| crystal | symmetry | system | theory | EA [eV] |
|---|---|---|---|---|
| ordered Ga0.2Al0.8P0.6As0.4 | Imm2, no. 44 | (100) surface plane, 7.9 Å thin film | PBE | 4.17 |